Calculated properties

* HgGa4Sb4Te (R3m), (11-20) surface, 8.7 Å film: optPBE-vdW electron affinity χ 4.25 eV
* GaInSSe (P3m1, trigonal), two-dimensional structure, 1 monolayer: rVV10 (remark: doubtful) electron affinity χ 5.04 eV
* TlK$_2$Br$_3$(001) (Immm, orthorhombic), 13.9 Å thick layer: HSE12 electron affinity χ 1.16 eV
* Tl2HSBr (P21/m), (100) surface, 18.0 Å film: HSEsol electron affinity χ 2.90 eV